{"compound": "strontium rhodium germanide SrRhGe₂", "space_group": "Cmcm, #63", "method": "linear response in r²SCAN", "EPC constant λ calculated with r2SCAN": 0.71}
{"compound": "bismuth scandium telluride BiSc₃Te₂", "space_group": "R3̄m, #166", "method": "linear response in r²SCAN", "EPC constant λ calculated with r2SCAN": 0.23}
{"compound": "barium indium germanide Ba₂In₇Ge", "space_group": "P4mm, #99", "method": "linear response in r²SCAN", "EPC constant λ calculated with r2SCAN": 0.53}
{"compound": "AuCu3-type In₃Y", "space_group": "Pm3̄m, #221", "method": "linear response in r²SCAN", "EPC constant λ calculated with r2SCAN": 0.51}
{"compound": "niobium telluride Nb₃Te₂", "space_group": "I4/mmm, #139", "method": "linear response in r²SCAN", "EPC constant λ calculated with r2SCAN": 0.52}
{"compound": "barium palladium germanide BaPdGe₂", "space_group": "Pmmn, #59", "method": "linear response in r²SCAN", "EPC constant λ calculated with r2SCAN": 0.38}
{"compound": "Pr2Cu2Sn3", "space_group": "Cmcm", "method": "linear response in r²SCAN", "EPC constant λ calculated with r2SCAN": 0.26}
{"compound": "TiTa₂Mo intermetallic", "space_group": "Immm, #71", "method": "linear response in r²SCAN", "EPC constant λ calculated with r2SCAN": 0.66}
{"compound": "MnP-type palladium monosilicide", "method": "linear response in r²SCAN", "EPC constant λ calculated with r2SCAN": 0.36}
{"compound": "titanium nitride (TiN)", "method": "linear response in r²SCAN", "EPC constant λ calculated with r2SCAN": 0.75}
{"compound": "scandium zirconium nitride Sc₄ZrN₅", "space_group": "I4/m, #87", "method": "linear response in r²SCAN", "EPC constant λ calculated with r2SCAN": 0.26}
{"compound": "HfZrCu₂Ga₂ intermetallic", "space_group": "P6̄m2, #187", "method": "linear response in r²SCAN", "EPC constant λ calculated with r2SCAN": 0.17}
{"compound": "titanium niobium carbide TiNb₂C₃", "space_group": "C2/m, #12", "method": "linear response in r²SCAN", "EPC constant λ calculated with r2SCAN": 0.67}
{"compound": "yttrium platinum germanide YPt₇Ge₂", "space_group": "I4/mmm, #139", "method": "linear response in r²SCAN", "EPC constant λ calculated with r2SCAN": 0.18}
{"compound": "ordered Sr₀.₅Ca₀.₅Cd₂", "space_group": "P6/mmm, #191", "method": "linear response in r²SCAN", "EPC constant λ calculated with r2SCAN": 0.46}
{"compound": "tin arsenide Sn₄As₃", "space_group": "R3̄m, #166", "method": "linear response in r²SCAN", "EPC constant λ calculated with r2SCAN": 0.48}
{"compound": "ThNiAl intermetallic", "space_group": "P6̄2m, #189", "method": "linear response in r²SCAN", "EPC constant λ calculated with r2SCAN": 0.36}
{"compound": "N₂O₃Zr₈", "space_group": "C2/m, #12", "method": "linear response in r²SCAN", "EPC constant λ calculated with r2SCAN": 0.33}
{"compound": "zirconium titanium carbide ZrTiC", "space_group": "Imma, #74", "method": "linear response in r²SCAN", "EPC constant λ calculated with r2SCAN": 0.16}
{"compound": "scandium zirconium nitride ScZr₂N₃", "space_group": "Immm, #71", "method": "linear response in r²SCAN", "EPC constant λ calculated with r2SCAN": 0.51}
{"compound": "Sc12Ni5In", "space_group": "Immm", "method": "linear response in r²SCAN", "EPC constant λ calculated with r2SCAN": 0.65}
{"compound": "Ba₄Ag₃Zn intermetallic", "space_group": "Pmm2, #25", "method": "linear response in r²SCAN", "EPC constant λ calculated with r2SCAN": 0.41}
{"compound": "titanium niobium carbide TiNb₃C₄", "space_group": "Cmmm, #65", "method": "linear response in r²SCAN", "EPC constant λ calculated with r2SCAN": 0.77}
{"compound": "Pr₃Pt₄ intermetallic", "space_group": "R3̄, #148", "method": "linear response in r²SCAN", "EPC constant λ calculated with r2SCAN": 0.39}